r²SCAN run on SrTe2F11 in Ibam finished: mh* along b = 3.1 m₀, effective hole mass parallel to a = 4.2 m₀
r²SCAN+rVV10 run on Rb2LiGaCl6 in P-3m1 finished: hole effective mass in the ab plane = 1.8 m₀, hole effective mass along c = 3.0 m₀
r²SCAN+U run on FeAl2O4 in #1 finished: effective hole mass along a direction 11° from the a axis = 5.1 m₀, hole mass 11° off the (010) normal = 5.4 m₀
r²SCAN+rVV10 run on C20H15N2OP in #2 finished: hole effective mass mh* at 10° from [010] = 5.6 m₀
r²SCAN+U run on K2NiO2 in I4/mmm finished: hole effective mass in the ab plane = 1.8 m₀
r²SCAN run on Re4Ge7 in P-4c2 finished: hole effective mass in the ab plane = 0.78 m₀, hole effective mass along c = 4.9 m₀
r²SCAN run on La3NiGaS7 in #173 finished: hole effective mass in the ab plane = 4.5 m₀, hole effective mass along c = 3.5 m₀
r²SCAN+U run on Zn3MnO4 in #31 finished: effective hole mass parallel to a = 1.1 m₀, mh* along b = 2.5 m₀, hole effective mass along c = 3.6 m₀